DFT results

Crystal; Space group; System; Method; Remark; Result
orthorhombic Sc₃AsS₂; Immm, orthorhombic; -; r2SCAN meta-GGA; -; density of states within about 0.4 eV of the Fermi level 0.448 states/eV per atom
trigonal PbPoMnO₆; P312, trigonal; neutral point defect V_O, 27-atom cell; PBEsol+U; -; "net spin moment of the cell 7 μB; largest spin moment on one atom 2.994 μB"
6R-TaSe₂; -; point defect Na_Ta (site 1 of 2), 1 in 8; HSE06 hybrid DFT; doubtful: it includes the strain energy of another functional's geometry; substitution energy 2.30 eV
tetragonal ScHf₃As₂; P4̄m2, tetragonal; -; DFT (PBEsol); -; volume 18.4 Å³/atom
Ta3Mo8; C2/m; Nb substituting for Ta (site 2 of 2), 1 in 9; r²SCAN+rVV10; doubtful: it includes the strain energy of another functional's geometry; substitution energy 0.18 eV
AgSnCl3; R-3; -; r2SCAN meta-GGA; -; mean electron effective mass 0.75 m_e
monoclinic Bi₂In₂SSeTe₄; Cm, monoclinic; -; r2SCAN meta-GGA; -; hole mass (harmonic mean over directions) 0.478 m_e
tetragonal Sn₂In₂Ag; I4mm, tetragonal; -; HSE06 hybrid DFT; -; calculated band gap 0.00 eV
orthorhombic ZrRb₂Br₃Cl₃; Fmm2, orthorhombic; -; SevenNet-0 (machine-learned potential); -; volume 34.5 Å³/atom
LaCePt8In2; P-4m2; -; BEEF-vdW; doubtful: it includes the strain energy of another functional's geometry; energy of mixing from CePt4In and LaPt4In in the F-43m structure 2.042 meV/atom
monoclinic Sb₆S₄Te₅; Cm, monoclinic; -; r²SCAN+rVV10+SOC; doubtful: the gap is so narrow that the bands may be inverted; hole mass (harmonic mean over directions) 0.216 m_e
triclinic VZnSc₂O₆; P1, triclinic; point defect N_O (site 3 of 6), 1 in 18; r²SCAN+rVV10; -; "net spin moment of the cell 2 μB; largest spin moment on one atom 0.786 μB"
Hf2ZrC3; I4/mmm; (110) surface, 6.9 Å film; DFT-LDA; doubtful: it includes the strain energy of another functional's geometry; surface energy 2.20 J/m2
(110) orthorhombic AgYSrSSe₂ surface; Cmcm, orthorhombic; 7.8 Å film; PET-OMat-S+D3(BJ) (machine-learned potential); -; surface energy 0.87 J/m2
InAlNSb; P3m1; -; PET-OMAD-S (machine-learned potential); -; bulk modulus 68 GPa
Cs2Cd2SPo2; C2/m; -; PET-MAD-S 1.6 (machine-learned potential); -; "shear modulus (Hill average) 8.20 GPa; Young's modulus (Hill average) 21.22 GPa; Poisson's ratio (Hill average) 0.294; longitudinal speed of sound in a polycrystal 2.223 km/s; transverse speed of sound in a polycrystal 1.200 km/s; elastic Debye temperature 117.4 K"